Computed values

Ge3Si3N8 (space group P-6) by PET-OMAD-S (machine-learned potential) => E_form -0.72 eV per atom
BiIn2FeO6 (space group R3) by PBEsol (remark: not the ground state) => E_form -1.35 eV per atom
Sc2S2Se (space group R-3m) by PET-OMat-S+D3(BJ) (machine-learned potential) => E_form -1.88 eV per atom
Mg2Sc6O (space group Fm-3m) by BEEF-vdW => E_form -0.66 eV per atom
Ba2SrAl2SnO9 (space group P-3m1) by optB88-vdW (remark: doubtful: it includes the strain energy of another functional's geometry) => E_form -2.81 eV per atom
CsAgRuCl6 (space group P312) by r2SCAN => E_form -1.05 eV per atom
BaPbSc4O8 (space group F-43m) by PBEsol => E_form -3.08 eV per atom
MgPd5Sn (space group P4/mmm) by HSE06 => E_form -0.64 eV per atom
AgAlHBr3 (space group P1) by r2SCAN => E_form -0.83 eV per atom
Pt2ZrTeSe5 (space group Cm) by r2SCAN => E_form -0.72 eV per atom
Cd2Al3GaS8 (space group C2) by r2SCAN => E_form -1.09 eV per atom
CuAlSe2 (space group R3m) by MACE-MPA-0 (machine-learned potential) => E_form -0.56 eV per atom
Cs4In4As3P (space group P1) by PBEsol => E_form -0.43 eV per atom
NbS3-I (space group P-1) by r2SCAN+D3(BJ) => E_form -1.03 eV per atom
Rh2Pd2SbAs (space group P4mm) by PBEsol => E_form -0.44 eV per atom
ScPt2Zn (space group Fm-3m) by RPA@r2SCAN (remark: doubtful: it includes the strain energy of another functional's geometry) => E_form -0.95 eV per atom
InGa2BN4 (space group R3m) by HSE06 => E_form -0.16 eV per atom
Sn8Si7C (space group R3m) by HSE06 (remark: doubtful: it includes the strain energy of another functional's geometry) => E_form 0.34 eV per atom
PtIrCu2Al2 (space group Fmm2) by LDA => E_form -0.14 eV per atom
TaRu4 (space group I4/m) by SOGGA11 => E_form -0.10 eV per atom
AuCu2Sn4 (space group C2/m) by r2SCAN => E_form 0.02 eV per atom
Mg2Pt4AlGa3 (space group C2) by r2SCAN => E_form -0.79 eV per atom
KBi2NbO6 (space group R3) by r2SCAN => E_form -1.99 eV per atom
V5IrSi2 (space group P-4m2) by LDA (remark: doubtful: it includes the strain energy of another functional's geometry) => E_form -0.65 eV per atom
Fe3S4 (space group R-3m) by rVV10 => E_form -0.33 eV per atom
TaMn2B4 (space group Immm) by WC (remark: doubtful: it includes the strain energy of another functional's geometry) => E_form -0.61 eV per atom
MgCu2SiSSe3 (space group Cm) by SCAN+rVV10 (remark: doubtful: it includes the strain energy of another functional's geometry) => E_form -0.66 eV per atom
Ru7Pt (space group P4/mmm) by r2SCAN => E_form 0.08 eV per atom
Zn5CuSiO8 (space group Immm) by PBEsol => E_form -1.54 eV per atom
Ti2Co5NiAl4 (space group I4/mmm) by r2SCAN => E_form -0.49 eV per atom
ZnPbP2 (space group Aem2) by r2SCAN => E_form -0.06 eV per atom
Fe3Co4Ge2 (space group P-3m1) by r2SCAN (remark: doubtful: it includes the strain energy of another functional's geometry) => E_form -0.16 eV per atom